- aluminum phosphide (F-43m, cubic), under (111)[-1-12] shear, all other stress components relaxed: r2SCAN (remark: past the first instability in r2SCAN) relative volume change at 28% shear strain -1.6 %, relative volume change at 31.5% shear strain -1.9 %, relative volume change at 32.9% shear strain -2.1 %, relative volume change at 35% shear strain -2.4 %, relative volume change at 38.5% shear strain -3.2 %
- silicon carbide (P6<sub>3</sub>mc, hexagonal), 6H, (10-10)[-12-10] shear, all other stress components relaxed: r2SCAN relative volume change at 1.4% shear strain 0.0 %, relative volume change at 3.5% shear strain 0.0 %, relative volume change at 7% shear strain 0.0 %, relative volume change at 10.5% shear strain 0.0 %, relative volume change at 14% shear strain 0.0 %, relative volume change at 17.5% shear strain -0.1 %
- ruthenium (P6<sub>3</sub>/mmc, hexagonal), ordered substitutional alloy with Li occupying 1/16 of the Ru sites, cell formula Ru<sub>15</sub>Li, SG P-6m2, charge 0, tensile axis [0001], other σ<sub>ij</sub> = 0: r2SCAN (remark: run without spin, though a magnetic state lies lower at the highest stress) ΔV/V<sub>0</sub> at 15% tensile strain 8.8 %, ΔV/V<sub>0</sub> at 17.5% tensile strain 10.2 %, ΔV/V<sub>0</sub> at 20% tensile strain 11.6 %